Relaxed structures from a DFT study of atomic O adsorbed on Si-terminated NbSi2(10-12) precovered with 13.7 O per nm²

They can include metastable forms and reference structures, such as a clean host or a free molecule. Learned potentials proposed many of the starting structures, and made any amorphous part.

A slab (Nb27O22Si60), relaxed in rev-vdW-DF2 with the first 45 atoms held:
109
Lattice="14.3393 0 0 -4.658 10.7008 0 0 0 22.5" pbc="T T F"
Si 10.837 1.617 6
Si 6.56 2.243 6.037
Si -0.275 5.184 6
Si 9.787 5.81 6.037
Si 2.952 8.751 6
Si -1.325 9.377 6.037
Si 13.782 0.504 6.487
Si 2.67 4.071 6.487
Si 5.897 7.638 6.487
Nb 8.364 0.541 6.881
Si 4.105 1.081 6.863
Nb 11.592 4.108 6.881
Si 7.332 4.648 6.863
Nb 0.479 7.674 6.881
Si 10.559 8.215 6.863
Nb 0.284 2.986 7.313
Nb 3.511 6.553 7.313
Nb 6.738 10.12 7.313
Nb 1.702 0.082 7.744
Nb 4.929 3.648 7.744
Nb 8.156 7.215 7.744
Si 9.119 3.031 7.763
Si -1.993 6.598 7.763
Si 1.234 10.165 7.763
Si 12.238 1.901 8.138
Si 1.126 5.468 8.138
Si 4.353 9.035 8.138
Si 6.803 2.023 8.588
Si 2.526 2.649 8.626
Si 10.03 5.59 8.588
Si 5.753 6.216 8.626
Si -1.082 9.157 8.588
Si 8.981 9.783 8.626
Si 9.748 0.911 9.076
Si -1.364 4.478 9.076
Si 1.863 8.045 9.076
Nb 4.331 0.947 9.47
Si 0.071 1.487 9.451
Nb 7.558 4.514 9.47
Si 3.298 5.054 9.451
Nb 10.785 8.081 9.47
Si 6.525 8.621 9.451
Nb 10.589 3.393 9.901
Nb -0.523 6.96 9.901
Nb 2.704 10.526 9.901
Nb 11.992 0.423 10.308
Si 5.056 3.445 10.297
Nb 0.854 4.046 10.307
Nb 4.085 7.645 10.337
Si -2.802 10.592 10.299
Si 8.323 7.029 10.36
Si 8.212 2.316 10.68
Si 11.46 5.892 10.682
Si 0.372 9.437 10.704
Si 5.952 6.065 11.248
Si 1.692 6.532 11.206
Si 9.291 9.559 11.2
Si 2.751 2.487 11.261
Si 12.843 2.99 11.278
Si 4.91 10.135 11.393
Si -2.106 8.439 11.523
Si 5.709 1.244 11.581
Si 8.922 4.888 11.607
Nb 0.412 1.372 12.018
Si 10.527 1.763 12.02
Nb 3.542 4.87 12.016
Si -0.842 5.451 11.999
Nb 6.791 8.447 12.045
Si 2.41 9.121 12.117
Nb 3.378 0.174 12.374
Nb 6.548 3.792 12.366
Nb 9.949 7.284 12.641
Nb 11.063 4.417 12.779
Nb 7.919 1.026 12.906
Nb -0.024 8.039 12.959
O 4.778 3.694 13.419
O 7.975 7.247 13.387
O 1.663 0.253 13.537
Si -4.226 9.861 13.503
O 13.574 0.295 13.688
Si 12.011 0.871 13.719
O 3.59 6.423 13.696
O 0.326 3.027 13.78
Si 1.903 6.526 13.752
Si 1.786 3.917 13.908
O 11.197 6.202 13.95
Si 4.937 7.426 13.85
Si 5.676 0.364 13.992
Si 3.975 2.33 13.988
O 7.582 2.791 14.013
Si 7.131 5.925 13.978
O -0.126 9.87 13.97
Si 4.901 10.033 14.075
Si -1.287 3.386 14.185
Si 8.697 3.949 14.244
O 6.57 10.161 14.166
Si -1.522 6.089 14.304
O 10.138 8.517 14.335
O 10.229 3.641 14.498
O 8.886 0.658 14.683
O 2.7 2.902 14.849
O 1.451 5.297 14.782
O 5.875 6.499 14.845
O -0.842 7.459 14.77
O 4.392 8.669 14.81
O 12.365 2.04 14.852
O 5.054 1.549 14.983
O 8.148 5.214 15.095
O -1.26 4.715 15.195

A slab (Nb27O22Si60), relaxed in rev-vdW-DF2 with the first 45 atoms held:
109
Lattice="14.3393 0 0 -4.658 10.7008 0 0 0 22.5" pbc="T T F"
Si 10.837 1.617 6
Si 6.56 2.243 6.037
Si -0.275 5.184 6
Si 9.787 5.81 6.037
Si 2.952 8.751 6
Si -1.325 9.377 6.037
Si 13.782 0.504 6.487
Si 2.67 4.071 6.487
Si 5.897 7.638 6.487
Nb 8.364 0.541 6.881
Si 4.105 1.081 6.863
Nb 11.592 4.108 6.881
Si 7.332 4.648 6.863
Nb 0.479 7.674 6.881
Si 10.559 8.215 6.863
Nb 0.284 2.986 7.313
Nb 3.511 6.553 7.313
Nb 6.738 10.12 7.313
Nb 1.702 0.082 7.744
Nb 4.929 3.648 7.744
Nb 8.156 7.215 7.744
Si 9.119 3.031 7.763
Si -1.993 6.598 7.763
Si 1.234 10.165 7.763
Si 12.238 1.901 8.138
Si 1.126 5.468 8.138
Si 4.353 9.035 8.138
Si 6.803 2.023 8.588
Si 2.526 2.649 8.626
Si 10.03 5.59 8.588
Si 5.753 6.216 8.626
Si -1.082 9.157 8.588
Si 8.981 9.783 8.626
Si 9.748 0.911 9.076
Si -1.364 4.478 9.076
Si 1.863 8.045 9.076
Nb 4.331 0.947 9.47
Si 0.071 1.487 9.451
Nb 7.558 4.514 9.47
Si 3.298 5.054 9.451
Nb 10.785 8.081 9.47
Si 6.525 8.621 9.451
Nb 10.589 3.393 9.901
Nb -0.523 6.96 9.901
Nb 2.704 10.526 9.901
Nb 11.967 0.463 10.313
Si 5.043 3.435 10.31
Nb 0.858 4.032 10.283
Si 8.293 7.002 10.311
Si -2.843 10.577 10.298
Nb 4.087 7.655 10.379
Si 8.273 2.321 10.673
Si 11.46 5.867 10.7
Si 0.313 9.447 10.717
Si 12.841 2.969 11.225
Si 5.97 6.043 11.244
Si 1.688 6.45 11.204
Si 2.733 2.477 11.285
Si 9.2 9.602 11.264
Si 4.933 10.158 11.371
Si 5.789 1.252 11.556
Si 8.983 4.787 11.647
Si -2.166 8.322 11.629
Nb 0.338 1.295 12.037
Si 10.435 1.939 11.992
Nb 3.563 4.841 12.043
Si -0.822 5.452 12.026
Nb 6.805 8.436 12.014
Si 2.305 8.98 12.065
Nb 3.316 0.174 12.352
Nb 6.573 3.775 12.356
Nb 9.776 7.315 12.382
Nb 8.049 1.168 12.935
Nb 11.198 4.456 12.894
Nb 0.008 7.909 12.891
O 1.557 0.074 13.415
O 4.833 3.663 13.463
O 8.002 7.297 13.452
O 2.326 10.084 13.583
O 3.555 6.448 13.735
Si 5.492 0.155 13.769
O 0.444 2.874 13.788
Si 1.854 6.38 13.803
Si 4.923 7.448 13.806
O 6.833 10.082 13.824
Si 12.88 0.371 13.936
Si -1.262 2.982 13.869
Si 4.093 2.252 13.992
O 7.723 2.858 14.015
Si 1.867 3.794 13.969
Si 7.148 5.95 13.97
O 10.942 6.284 14.012
Si -3.957 9.451 14.002
O -0.293 9.707 14.011
Si 5.181 10.135 13.962
Si 8.851 4.007 14.313
Si -2.311 7.431 14.355
O 9.203 0.765 14.594
O 10.353 3.727 14.697
O -0.799 7.142 14.704
O 4.567 8.801 14.695
O 5.292 1.393 14.845
O 12.562 1.728 14.836
O 5.853 6.501 14.797
O 2.825 2.785 14.895
O 1.472 5.144 14.858
O 9.145 10.07 14.873
O 8.153 5.244 15.093
O -2.965 8.706 15.113

A slab (Nb27O22Si60), relaxed in rev-vdW-DF2 with the first 45 atoms held:
109
Lattice="14.3393 0 0 -4.658 10.7008 0 0 0 22.5" pbc="T T F"
Si 10.837 1.617 6
Si 6.56 2.243 6.037
Si -0.275 5.184 6
Si 9.787 5.81 6.037
Si 2.952 8.751 6
Si -1.325 9.377 6.037
Si 13.782 0.504 6.487
Si 2.67 4.071 6.487
Si 5.897 7.638 6.487
Nb 8.364 0.541 6.881
Si 4.105 1.081 6.863
Nb 11.592 4.108 6.881
Si 7.332 4.648 6.863
Nb 0.479 7.674 6.881
Si 10.559 8.215 6.863
Nb 0.284 2.986 7.313
Nb 3.511 6.553 7.313
Nb 6.738 10.12 7.313
Nb 1.702 0.082 7.744
Nb 4.929 3.648 7.744
Nb 8.156 7.215 7.744
Si 9.119 3.031 7.763
Si -1.993 6.598 7.763
Si 1.234 10.165 7.763
Si 12.238 1.901 8.138
Si 1.126 5.468 8.138
Si 4.353 9.035 8.138
Si 6.803 2.023 8.588
Si 2.526 2.649 8.626
Si 10.03 5.59 8.588
Si 5.753 6.216 8.626
Si -1.082 9.157 8.588
Si 8.981 9.783 8.626
Si 9.748 0.911 9.076
Si -1.364 4.478 9.076
Si 1.863 8.045 9.076
Nb 4.331 0.947 9.47
Si 0.071 1.487 9.451
Nb 7.558 4.514 9.47
Si 3.298 5.054 9.451
Nb 10.785 8.081 9.47
Si 6.525 8.621 9.451
Nb 10.589 3.393 9.901
Nb -0.523 6.96 9.901
Nb 2.704 10.526 9.901
Nb 11.967 0.463 10.313
Si 5.043 3.435 10.31
Nb 0.858 4.032 10.283
Si 8.293 7.002 10.311
Si -2.843 10.577 10.298
Nb 4.087 7.655 10.379
Si 8.273 2.321 10.673
Si 11.46 5.867 10.7
Si 0.313 9.447 10.717
Si 12.841 2.969 11.225
Si 5.97 6.044 11.244
Si 1.687 6.45 11.204
Si 2.732 2.477 11.285
Si 9.2 9.602 11.264
Si 4.932 10.158 11.371
Si 5.789 1.252 11.556
Si 8.983 4.787 11.647
Si -2.166 8.322 11.629
Nb 0.338 1.295 12.037
Si 10.435 1.939 11.992
Nb 3.563 4.841 12.043
Si -0.822 5.452 12.026
Nb 6.805 8.436 12.014
Si 2.305 8.98 12.065
Nb 3.316 0.174 12.352
Nb 6.573 3.775 12.356
Nb 9.776 7.315 12.382
Nb 8.049 1.168 12.935
Nb 11.199 4.456 12.894
Nb 0.008 7.909 12.891
O 1.557 0.074 13.415
O 4.833 3.663 13.463
O 8.002 7.297 13.452
O 2.327 10.083 13.582
O 3.555 6.448 13.735
Si 5.492 0.155 13.768
O 0.445 2.875 13.788
Si 1.854 6.381 13.803
Si 4.923 7.448 13.806
O 6.834 10.083 13.824
Si 12.881 0.372 13.936
Si -1.262 2.982 13.869
Si 4.093 2.252 13.992
O 7.723 2.858 14.015
Si 1.867 3.794 13.969
Si 7.148 5.95 13.969
O 10.942 6.284 14.012
Si -3.956 9.451 14.002
O -0.293 9.707 14.011
Si 5.181 10.136 13.962
Si 8.851 4.007 14.313
Si -2.311 7.431 14.355
O 9.202 0.765 14.595
O 10.353 3.727 14.697
O -0.799 7.142 14.704
O 4.567 8.802 14.695
O 5.292 1.393 14.845
O 12.562 1.728 14.836
O 5.853 6.501 14.797
O 2.825 2.785 14.895
O 1.473 5.144 14.858
O 9.146 10.07 14.873
O 8.153 5.244 15.093
O -2.965 8.706 15.113

A slab (Nb27O21Si60), relaxed in rev-vdW-DF2 with the first 45 atoms held:
108
Lattice="14.3393 0 0 -4.658 10.7008 0 0 0 22.5" pbc="T T F"
Si 10.837 1.617 6
Si 6.56 2.243 6.037
Si -0.275 5.184 6
Si 9.787 5.81 6.037
Si 2.952 8.751 6
Si -1.325 9.377 6.037
Si 13.782 0.504 6.487
Si 2.67 4.071 6.487
Si 5.897 7.638 6.487
Nb 8.364 0.541 6.881
Si 4.105 1.081 6.863
Nb 11.592 4.108 6.881
Si 7.332 4.648 6.863
Nb 0.479 7.674 6.881
Si 10.559 8.215 6.863
Nb 0.284 2.986 7.313
Nb 3.511 6.553 7.313
Nb 6.738 10.12 7.313
Nb 1.702 0.082 7.744
Nb 4.929 3.648 7.744
Nb 8.156 7.215 7.744
Si 9.119 3.031 7.763
Si -1.993 6.598 7.763
Si 1.234 10.165 7.763
Si 12.238 1.901 8.138
Si 1.126 5.468 8.138
Si 4.353 9.035 8.138
Si 6.803 2.023 8.588
Si 2.526 2.649 8.626
Si 10.03 5.59 8.588
Si 5.753 6.216 8.626
Si -1.082 9.157 8.588
Si 8.981 9.783 8.626
Si 9.748 0.911 9.076
Si -1.364 4.478 9.076
Si 1.863 8.045 9.076
Nb 4.331 0.947 9.47
Si 0.071 1.487 9.451
Nb 7.558 4.514 9.47
Si 3.298 5.054 9.451
Nb 10.785 8.081 9.47
Si 6.525 8.621 9.451
Nb 10.589 3.393 9.901
Nb -0.523 6.96 9.901
Nb 2.704 10.526 9.901
Nb 11.992 0.429 10.315
Si 5.054 3.444 10.3
Nb 0.859 4.042 10.31
Nb 4.087 7.651 10.344
Si -2.812 10.579 10.292
Si 8.326 7.03 10.36
Si 8.222 2.313 10.684
Si 11.467 5.893 10.682
Si 0.364 9.433 10.701
Si 5.957 6.065 11.238
Si 1.696 6.538 11.208
Si 9.287 9.56 11.197
Si 2.764 2.476 11.263
Si 12.84 2.987 11.276
Si 4.895 10.14 11.4
Si 5.74 1.235 11.544
Si -2.114 8.443 11.537
Si 8.93 4.887 11.61
Nb 0.408 1.37 12.016
Si 10.483 1.784 12.029
Nb 3.538 4.86 12.033
Si -0.825 5.454 12.004
Nb 6.779 8.455 12.036
Si 2.373 9.192 12.165
Nb 3.368 0.163 12.355
Nb 6.578 3.789 12.35
Nb 9.957 7.281 12.64
Nb 11.079 4.418 12.774
Nb 7.901 1.044 12.923
Nb -0.012 8.061 12.988
O 7.974 7.272 13.378
O 1.659 0.251 13.527
O 4.846 3.736 13.489
Si -4.231 9.857 13.498
O 13.568 0.29 13.683
Si 12.007 0.88 13.703
O 3.587 6.429 13.691
Si 1.897 6.504 13.745
Si 3.92 2.388 13.771
O 0.334 3.02 13.799
Si 4.934 7.431 13.842
Si 1.788 3.905 13.926
O 11.208 6.208 13.949
Si 5.492 0.543 13.98
O 7.592 2.826 14.031
Si 7.14 5.94 13.958
O -0.179 9.907 13.974
Si 4.882 10.044 14.079
Si -1.284 3.392 14.188
Si 8.721 3.974 14.241
O 6.549 10.187 14.168
Si -1.513 6.095 14.308
O 10.142 8.517 14.337
O 10.246 3.658 14.512
O 8.835 0.647 14.7
O 12.367 2.041 14.844
O 2.728 2.837 14.814
O 1.477 5.281 14.807
O 5.875 6.498 14.827
O -0.838 7.466 14.785
O 4.393 8.669 14.806
O 8.165 5.248 15.078
O -1.247 4.722 15.201
